First-principles data

KTiOSe in Pmm2, -0.75% equibiaxial strain in (100); DFT (PBEsol); electronic density of states near the Fermi level (within about 0.2 eV) 0.516 states/eV per atom; Fermi-surface average of v_F 1.915 10⁵ m/s; spin polarization around the Fermi energy 95.32 %; largest local magnetic moment (spin contribution) 0.568 Bohr magnetons; strain energy 0.954 meV/atom; average of the two in-plane principal stresses (tension taken as positive) -0.707 GPa
CdZnIn₄O₈ in F4̄3m, -1% equibiaxial strain in (110); MACE-MPA-0 (machine-learned potential); V/N 13.7 A^3/atom